Simulation summary

* amorphous 1:1:4 indium-gallium-zinc oxide, Zn atom (neighbours O at 1.94, 1.98 and 2.00 Å; nearest metal Ga at 2.80 Å; 1.84 Å from the defect) at an O vacancy (charge +1; the missing O was bonded to 1 Ga and 2 Zn; nearest metals Zn at 1.8 Å, Ga at 1.9 Å, Zn at 2.3 Å, Zn at 3.5 Å and Zn at 3.6 Å): DFT (r2SCAN) (remark: not checked against measurements; a learned potential made the glass; the isotropic part lacks core polarization; this form is never the stable one in HSE06) isotropic value of the ⁶⁷Zn hyperfine A tensor 174 MHz, principal value of A(⁶⁷Zn) with the smallest magnitude 165 MHz, intermediate-magnitude ⁶⁷Zn A-tensor principal component 165 MHz, ⁶⁷Zn hyperfine principal value (largest in magnitude) 190 MHz
* C54 TiSi2(001) with one adsorbed Ti atom per cell, 157 Å² surface cell, with a the shortest axis and c the longest: DFT (r2SCAN) (remark: the bare face reconstructs in this cell) average interfacial Si-Ti bond length (added atoms to substrate) 2.59 Å, ⟨d(Ti–Ti)⟩ for adsorbate–substrate bonds 2.91 Å
* the gas-phase dissociative ionization e⁻ + [CuCl]2 → CuCl⁺ + CuCl + 2 e⁻: ωB97M-V//ωB97X-D3(BJ) (remark: not checked against measurements) thermodynamic threshold (T = 0 K) 12.22 eV
* AlHCl2/Cu(111): rev-vdW-DF2 adsorption-induced change in zero-point energy 0.01 eV, Bader charge on the adsorbate (net) 0.11 e, work function shift on adsorption at 1 adsorbate per 0.9 nm² 0.47 eV, upper end of the adsorbate's harmonic vibrational spectrum 1371 cm-1
* NH3(ads) → NH2(ads) + H(ads) on Ru(10-15) at an O precoverage of 8.9 nm⁻², 1.35 nm² surface supercell: RPBE//rev-vdW-DF2 (remark: the barrier may be too high, as the path starts above the reactants' lowest state; the layer rearranges into a higher form than its reference, and a lower one may exist; the search may have missed a lower arrangement of the layer; any barrier to entering the layer is left out) transition-state energy referenced to the vapour-phase reactant 0.56 eV
* amorphous InGaZnO4 (cooled at 270 K/ps), O atom (neighbours Zn at 1.95 Å (which has 3 O), Zn at 2.07 Å (4 O), In at 2.16 Å (5 O), In at 2.20 Å (5 O); 2.7 Å from the defect) at an O vacancy holding two H (charge 0; as two H on metals; the missing O was bonded to 1 In, 1 Ga and 2 Zn; nearest metals Ga at 1.8 Å, Zn at 2.0 Å, In at 2.2 Å, Zn at 2.3 Å and In at 3.6 Å): HSE06 on r2SCAN geometries (remark: such values missed their lab check; a learned potential made the glass) NQCC C_Q for ¹⁷O 1.52 MHz, EFG asymmetry parameter η 0.74
* aqueous-phase reaction H3PO2 = H2PO2⁻ + H⁺, ligand, in any protonation state: hypophosphite: PBE0-D3(BJ)/SMD//B3LYP-D4 with 12 explicit outer waters (remark: the method's mean absolute error on like measurements is 1.6 log units) pKa value at 25 °C 1.3
* solid Ga(C4H10NO)(Me)2 (C4H10NO has SMILES CNCCC[O-]), molecular P21 phase with a 2-formula-unit primitive cell: r2SCAN-D4//rev-vdW-DF2 (remark: the same calculation in rev-vdW-DF2 missed its lab check on differences between like compounds; melting and decomposition are ignored; this method overstates metal-organics' vapor pressures, on average over tenfold) vapour pressure at 25 °C expressed as log₁₀(p/Pa) -3.0, vapour pressure at 100 °C expressed as log₁₀(p/Pa) 0.9, vapour pressure at 150 °C expressed as log₁₀(p/Pa) 2.7, vapour pressure at 200 °C expressed as log₁₀(p/Pa) 4.1, temperature at which the vapour pressure of the solid reaches 1 Torr 407 K
* bixbyite-In2O3(001)/a-Al2O3 heterostructure, O atom (bonded to 2 Al at 1.77 to 1.90 Å and 1 In at 2.11 Å; 1.6 Å from the defect's centre; 0.7 Å into the amorphous Al2O3 from the interface) at an O vacancy (charge +2; 1.2 Å into the amorphous Al2O3 from the interface) in a stack: hybrid DFT (HSE06) (remark: one small model of the interface) ground-state IAO charge of O -0.87 e
* beta-Si3N4 (space group P63/m), vacancy of N next to a vacancy of Si, charge +1, spin 1, on the N site with 3 Si at a mean 1.73 Å, about C1 symmetry, nucleus: N with 3 Si at 1.73 to 1.75 Å, 2.61 Å from the atom with the most spin: hybrid DFT (HSE06) atomic p spin population ρ_p (PAW sphere) 0.064 electrons
* bare TiN(100), reaction MoCp2H2 → MoH2(C5H5)* + C5H5* (MoCp2H2 = bis(cyclopentadienyl)dihydridomolybdenum), 1.16 nm² cell, gas at 10 Pa: transition-state theory on r2SCAN+rVV10 (remark: this method missed its lab check on sticking probabilities; a higher saddle may lie on the way; crowded by its periodic images) log10 of the backward rate constant (s⁻¹) at 250 °C 10.4
* monoclinic PdBi (space group No. 14), r2SCAN-optimized geometry with lattice parameters a < c < b: HSE06 + Boltzmann transport with a constant mean free path (remark: the same calculation in r2SCAN missed its lab check) n_H(295 K) from the magnitude of the mean Hall coefficient 23.7 ×10²² cm⁻³, 295 K Hall mobility per nm of MFP 0.179 cm²/Vs